First-principles data

With PET-OMat-S+D3(BJ) (machine-learned potential), we obtain for the (100) O6SnSr2Ti surface (I4/m) (8.4 Å thick layer) a surface energy σ of 1.30 J/m2.
Calculations on the (110) surface of rock-salt BaTe (Fm-3m) (4.9 Å film) with DFT-PBEsol yield a surface energy σ of 0.47 J/m2.
With PW91, we obtain for the (11-20) MoP surface (P-6m2) (8.0 Å thick layer) (remark: doubtful: it includes the strain energy of another functional's geometry) a surface energy σ of 2.40 J/m2.
Calculations on the (010) N3NbTiZr surface (Imm2) (8.9 Å thick layer) with DFT-PBEsol (remark: doubtful: it includes the strain energy of another functional's geometry) yield a surface energy σ of 1.57 J/m2.
With DFT-PBEsol, we obtain for the (001) rutile-type O2W surface (6.7 Å thick layer) a surface energy σ of 1.86 J/m2.
With DFT-r2SCAN, we obtain for the (110) surface of CoNiAl2 (P4/mmm) (11.9 Å film) a surface energy σ of 2.02 J/m2.
Calculations on the (110) Ca3CdO4 surface (P4/mmm) (4.8 Å thick layer) with SevenNet-l3i5 (machine-learned potential) yield a surface energy σ of 0.59 J/m2.
With DFT-PBE, we obtain for the (10-10) surface of alpha-Ti (P63/mmc) (10.2 Å film) a surface energy σ of 2.05 J/m2. As measured, Ti (P63/mmc) has a mean surface energy of 1.7 J/m².
With CHGNet 0.3.0+D3(BJ) (machine-learned potential), we obtain for the (110) surface of chalcopyrite MgSiAs2 (I-42d) (10.5 Å film) a surface energy σ of 0.67 J/m2.
Calculations on the (010) surface of CdHg4Se4Te (Imm2) (6.7 Å film) with DFT-PBE yield a surface energy σ of 0.17 J/m2.
Calculations on the (0001) O3Y2 surface (R-3c) (5.0 Å thick layer) with DFT (LDA) yield a surface energy σ of 1.66 J/m2. In experiments on O3Y2 (cubic, Ia-3), the mean surface energy is 1.66 J/m² (surface enthalpy).
Calculations on the (010) SiTi surface (Cmmm) (10.3 Å thick layer) with DFT-PBEsol yield a surface energy σ of 1.40 J/m2.
With DFT-PBE, we obtain for the (100) surface of Ni5Ag2 (C2/m) (10.2 Å film) a surface energy σ of 1.58 J/m2.
With DFT (LDA), we obtain for the (0001) surface of rhombohedral Bi (R-3m) (7.8 Å film) (remark: doubtful: it includes the strain energy of another functional's geometry) a surface energy σ of 0.31 J/m2. When Bi (phase not stated) is measured, the mean surface energy is 0.55 J/m² (523 K).
With DFT-PBE, we obtain for the (010) AgAlSSe surface (Cc) (8.2 Å thick layer) a surface energy σ of 0.36 J/m2.
With DFT-r2SCAN, we obtain for the (110) L21 Co2GaZr surface (8.5 Å thick layer) (remark: doubtful: it includes the strain energy of another functional's geometry) a surface energy σ of 2.04 J/m2.